At the r²SCAN+rVV10 level, Al7As4PS3 (space group Pmc21) shows a net spin moment of 0.00 μB per atom. According to r2SCAN, V2Si3As (space group P4/nmm, #129) has a net spin moment of 0.00 μB per atom.